Simulation summary

ωB97M-V//r2SCAN+rVV10 gives the etch step (*O)2SiF2 + HF(g) + H2O(g) → (*O)SiF3 + *OH + H2O(g) (HF breaking the Si-O back bond, with H2O as the proton's relay) on OH-terminated α-quartz SiO<sub>2</sub>(0001) (9.7 geminal silanols/nm²) (lateral cell area of 1.44 nm²) (remark: r2SCAN+rVV10 missed its lab check on barriers; a higher saddle may lie on the way; a lower path may exist; the saddle covers only a later part of the step) a transition-state energy vs. reactants at infinite separation of 0.01 eV.
harmonic transition-state theory on rev-vdW-DF2 predicts that Si<sub>2</sub>H<sub>6</sub>* → SiH<sub>3</sub>SiH<sub>2</sub>* + H* on Mo(321) precovered with 7.2 Cl/nm² (simulation cell of 1.11 nm² in the surface plane) (remark: this method missed its lab check on clean surfaces' barriers; the layer rearranges into a higher form than its reference, and a lower one may exist) has a base-10 logarithm of the reaction probability per incident gas molecule at 300 °C, if not blocked by the layer of 0.0.
PBEsol ΔSCF on r2SCAN+rVV10 geometries gives a surface P atom (bonded to 3 In, and to Hf of the adsorbate; 0.1 Å below the adsorbate-free surface's top heavy atom) beside intact adsorbed Hf(NMe2)4 on clean (110) surface of InP (coverage 0.68 × 10¹⁴ cm⁻²) (remark: its lab check passed, but had no case like this) a P 2p3/2 BE (vs. E<sub>vac</sub> of the adsorbate-free surface, one-point calibration to experiment) of 133.13 eV and an E<sub>B</sub>(P 2p3/2) − E<sub>B</sub>(substrate P 2p3/2) of -0.38 eV.
RPBE on rescaled r2SCAN geometries predicts that F trapped at a vacancy of P in MoP (molybdenum phosphide) (space group P-6m2, no. 187) (remark: not checked against measurements) has a log10 of the vacancy-to-host-atom ratio at which half of the fluorine is trapped at 100 °C of -40.1, a log10 of the vacancy-to-host-atom ratio at which half of the fluorine is trapped at 400 °C of -22.8 and a log10 of the vacancy-to-host-atom ratio at which half of the fluorine is trapped at 800 °C of -14.8.
r2SCAN on HSE06 geometries predicts that the V<sub>Al</sub>–Ge<sub>Al</sub> center in AlN (aluminum nitride) (charge 0, spin 1, about C1 symmetry, nucleus: Al with 4 N at 1.87 to 1.91 Å, 4.6 Å from the atom with the most spin) (remark: the isotropic part lacks core polarization) has an isotropic component of the aluminum-27 hyperfine interaction of -13.8 MHz and an axial part b of the aluminum-27 hyperfine interaction (A∥ = A<sub>iso</sub> + 2b) of 0.40 MHz.
HSE06 ΔSCF on r2SCAN geometries predicts that a Zn atom (with a share of the trapped electrons; neighbours O at 2.08, 2.08, 2.08 and 2.30 Å; nearest metal Zn at 2.53 Å; 1.79 Å from the defect) at an O vacancy with one H 3.5 Å away (charge -1; as H on metal; the missing O was bonded to 3 In and 1 Zn; the metals nearest to the vacant site are Zn at 1.5 Å, Zn at 1.7 Å, Zn at 1.8 Å, Zn at 2.4 Å and Zn at 3.2 Å) in non-crystalline InGaZnO<sub>4</sub> (remark: not checked against measurements; a learned potential made the glass; metals trap two of the electrons, and in HSE06 such forms are almost never as stable as charge +1; includes a lasting rearrangement of the glass; without the cell's charged background, about 0.2 eV higher per unit of positive charge) has a Zn 2p XPS binding energy shift vs. the mean over Zn atoms in the defect-free film of -0.07 eV.
ωB97M-V/C-PCM//B3LYP-D4 gives SiCN etching in water (cluster Si(CH<sub>3</sub>)(NH<sub>2</sub>)<sub>2</sub>-NHSiH<sub>3</sub>, Si-N bond broken by 2 HF) (microsolvated by 3 additional H2O, c(preassociated etchant) = 1 mol/L, associative path) (remark: this method missed its lab check; the change with temperature is unreliable; probably overstates the barrier, as another protonated group would leave first; ωB97M-V's Si-N barriers are far below those from measured etch rates) a log10 of the pseudo-first-order Eyring rate constant per bond in s⁻¹ at 80 °C and 1 mol/L preassociated etchant of 6.8.
HSE06 + one-dimensional multiphonon theory predicts that a K<sub>Ga</sub> center in beta-Ga<sub>2</sub>O<sub>3</sub> (space group C2/m, no. 12) (at the Ga site with 6 O neighbors (average distance 2.00 Å), spin moment 1 μB in the -1 charge state and 0 μB in the -2 charge state) (remark: one charge is never the lowest (negative U); the carrier changes its orbital on the way; such values missed their lab check badly, and real capture can be far faster) has an electron capture cross section by direct multiphonon emission at room temperature for the defect in charge state -1 of 1.1e-21 cm², an electron capture cross section by direct multiphonon emission at 150 K for the defect in charge state -1 of 4.4e-23 cm², an electron capture cross section by direct multiphonon emission at 450 K for the defect in charge state -1 of 9.9e-21 cm², an electron trapping coefficient at room temperature via direct multiphonon emission, trap charge state -1 prior to capture of 2.5e-14 cm³/s and an E<sub>a</sub> of the electron capture cross section around 300 K, defect initially in charge state -1 of 0.14 eV.
LAK on r2SCAN geometries gives a Zn atom (bonded to 4 O; to 5 O without the defect; 3.09 Å from the defect) at an O vacancy (charge +2; the missing O was bonded to 1 In and 3 Zn; nearest metals Zn at 2.0 Å, Zn at 2.0 Å, In at 2.4 Å, Zn at 2.5 Å and Zn at 2.9 Å) in amorphous In-Ga-Zn-O (In:Ga:Zn = 1:3:6) (remark: such values missed their lab check; a learned potential made the glass) a QCC C_Q for Zn-67 of 31.0 MHz.
HSE06 on r2SCAN geometries predicts that an O atom (bonded to 2 In and 1 Zn at 1.97 to 2.15 Å) in amorphous In-Ga-Zn-O (In:Ga:Zn = 2:1:3) (defect-free quenched configuration #4) (remark: such values missed their lab check; a learned potential made the glass) has a NQCC C_Q for ¹⁷O of 3.21 MHz.
r2SCAN predicts that hydrogen at an interstitial site next to a vanadium-for-silicon substitution in 4H-SiC (most stable geometry for each charge state) (remark: not checked against measurements) has a relaxation volume of the defect with charge +2, electron chemical potential at the VBM of 7.0 Å3, a trace of the relaxation volume tensor for q = +2, E<sub>F</sub> at the CBM of 7.7 Å3, a change in formation energy per unit tensile biaxial strain in the (001) plane for charge state +2 with the Fermi level at the valence band maximum of -269 meV/% and a dE_f/dε (uniaxial stress ∥ [100], tensile ε > 0, q = +2, E<sub>F</sub> = E<sub>VBM</sub>) of -108 meV/%.
rev-vdW-DF2//r2SCAN+rVV10 gives the reaction InCl(g) → InCl* (adsorption of a growth species) on clean InAs(110) (1.57 nm² cell) (remark: not checked against measurements) an adsorption energy E<sub>ads</sub> (negative if bound) of -1.26 eV.
r2SCAN gives a Br<sub>i</sub> center in Ni<sub>2</sub>Si (nickel silicide) (space group Pnma, no. 62) (most stable site, Br takes a site of Si and pushes that atom out, Br next to 9 Ni and 1 Si, host Si/Ni displaced off the lattice sites) a Bader charge on Br of -0.40 e and a Br Bader volume of 15.6 Å3.
LAK on r2SCAN geometries predicts that the metal atom (of those within 4 Å) whose 1s level changes most at an O vacancy (charge +2) in amorphous In-Ga-Zn-O (In:Ga:Zn = 1:1:2) (remark: such values missed their lab check; a learned potential made the glass; some sites include a lasting rearrangement of the glass) has an absolute ⁶⁷Zn C_Q (mean of 22 sites where that metal is Zn) of 49.0 MHz, a minimum absolute nuclear quadrupole coupling constant C_Q of zinc-67 among 22 sites where that atom is zinc of 15.7 MHz, a highest absolute value of C_Q(⁶⁷Zn) across 22 Zn-occupied sites of 62.3 MHz, a site-to-site variation in the absolute ⁶⁷Zn quadrupole coupling constant C_Q (1σ, 22 zinc sites) of 10.8 MHz, an average of abs(C_Q) for zinc-67 over the 18 sites where it is bound to 3 O of 53.1 MHz and an average of abs(C_Q) for zinc-67 over the 3 sites where it is bound to 4 O of 35.6 MHz.
PBEsol on r2SCAN geometries gives an Y<sub>Al</sub> center in Nb-Al compound NbAl<sub>3</sub> (space group I4/mmm, no. 139) (most stable of the symmetry-inequivalent sites, chemical-potential limits from the pure elements or the onset of spontaneous vacancies, other compounds neglected) (remark: not checked against measurements) a solution energy of Y under Nb-rich conditions, relative to bulk Y of 1.09 eV and a solution energy of Y under Al-rich conditions, relative to bulk Y of 1.66 eV.
LDA predicts that a bilayer of H-MoSeTe (Se-Mo-Te from the bottom) in AbA AbA stacking (atomic planes listed from the bottom, A/B/C for anions and a/b/c for cations) (remark: not checked against measurements) has a stacking energy relative to AbA BcB of 89.51 meV per unit cell, a perpendicular distance between facing atomic planes of neighbouring layers of 3.954 Å and an electrostatic potential jump from the vacuum below to the vacuum above of 1290.2 mV.